Simulation summary

| Compound | Case | Theory | Remark | Result |
|---|---|---|---|---|
| aqueous cleavage of the Si-Sb bond of SiH2(OH)-SbH2 (a cluster model of antimony-doped silicon) by water | adduct-free direct route in pure H₂O, 3 explicit waters in addition to the reactants | PBE0-D3(BJ)/SMD//B3LYP-D4 | this method missed its lab check | activation free energy at 25 °C (largest rise from the reactants or any earlier minimum) 60.4 kJ/mol; log10 of the per-bond transition state theory rate in s⁻¹ at 25 °C in pure H2O 2.2 |
| aqueous cleavage of the In-O bond of In(OH)2(H2O)-OGa(OH)2(H2O) (a cluster model of an oxide of In, Ga, Zn or Sn, such as IGZO or ITO) by HCl | 1 M pre-complexed etchant, +3 explicit H2O, new metal-ligand bond forms first | r2SCAN-D4/SMD//B3LYP-D4 | this method missed its lab check; the metal has fewer neighbors than in many solids, so may react far more easily than its film; the metal may hold too few waters; ωB97M-V's barriers on metals are below measured ones; forms with a further bridge, which can be much lower, were left out | activation free energy at 25 °C (largest rise from the reactants or any earlier minimum) 38.3 kJ/mol; log10 k (Eyring, per bond, k in s⁻¹, 25 °C, 1 M preassociated etchant) 6.1 |
| the aqueous cleavage of the Si-Cl bond of Si(OSiH3)3-Cl (a cluster model of SiO2 with leftover Cl) by OH⁻ | 3 further explicit waters, etchant at 1 mol/L, direct path with no adduct | r2SCAN-D4/SMD//B3LYP-D4 | this method missed its lab check | activation free energy at 25 °C (largest rise from the reactants or any earlier minimum) 45.1 kJ/mol; decadic logarithm of the Eyring–Polanyi rate per bond in s⁻¹ at 25 °C with etchant at 1 mol dm⁻³ 4.9 |
| hydrolytic Si–N scission by liquid H2O in a Si(NH2)3-NHSi(OH)3 cluster representing silicon nitride | associative mechanism in pure water, 3 extra explicit H2O, alternative to the lowest-energy path found | r2SCAN-D4/SMD//B3LYP-D4 | this method missed its lab check; ωB97M-V's Si-N barriers are far below those from measured etch rates | activation free energy at 25 °C (largest rise from the reactants or any earlier minimum) 49.2 kJ/mol |
| aqueous Si-Sn scission with HF2⁻ as the etching species (SiH2(OH)-SnH3 cluster for SiGeSn) | direct reaction in 1 M etchant without forming an adduct, 3 extra explicit solvent waters | DLPNO-CCSD(T)/CBS//B3LYP-D4 plus ωB97M-V/SMD solvation | this method missed its lab check | activation free energy at 25 °C (largest rise from the reactants or any earlier minimum) 68.8 kJ/mol; decadic logarithm of the Eyring–Polanyi rate per bond in s⁻¹ at 25 °C with etchant at 1 mol dm⁻³ 0.7 |
| Ge–Ge bond oxidation in Ge(OH)3-GeH3 (a germanium cluster model) by H2O2 in aqueous solution | microsolvated by 3 additional H2O, c(etchant) = 1 mol/L, oxidation in multiple steps | ωB97M-V/SMD//B3LYP-D4 | this method missed its lab check; ωB97M-V's barriers for Ge and SiGe are far above those from measured etch rates | activation free energy at 25 °C (largest rise from the reactants or any earlier minimum) 125.1 kJ/mol; decadic logarithm of the Eyring–Polanyi rate per bond in s⁻¹ at 25 °C with etchant at 1 mol dm⁻³ -9.1; Eyring log(k2/M⁻¹ s⁻¹) per bond at 25 °C and infinite dilution -9.1 |
| Si–H bond cleavage in the silicon cluster model SiH(SiH3)2-H by OH⁻ in aqueous solution | 3 additional explicit H₂O, etchant at 1 mol L⁻¹, associative reaction path | LC-ωPBE-D3(BJ)/SMD//B3LYP-D4 | this method missed its lab check | activation free energy at 25 °C (largest rise from the reactants or any earlier minimum) 73.6 kJ/mol; decadic logarithm of the Eyring–Polanyi rate per bond in s⁻¹ at 25 °C with etchant at 1 mol dm⁻³ -0.1 |
| the aqueous cleavage of the Si-Si bond of Si(OH)2-Si on an edge of a ten-atom cage cut from silicon and capped with H, as on a (100) face (a cluster model of silicon) by OH⁻ | 3 further explicit waters, etchant at 1 mol/L, associative path | LC-ωPBE-D3(BJ)/SMD//B3LYP-D4 | this method missed its lab check | activation free energy at 25 °C (largest rise from the reactants or any earlier minimum) 65.7 kJ/mol; decadic logarithm of the Eyring–Polanyi rate per bond in s⁻¹ at 25 °C with etchant at 1 mol dm⁻³ 1.3 |